tetragonal Ga2SbBi (P4mm)
functional: DFT (LDA)
remark: doubtful
density of states within about 0.2 eV of the Fermi energy: 0.274 states/eV per atom
⟨v_F⟩: 6.030 10⁵ m/s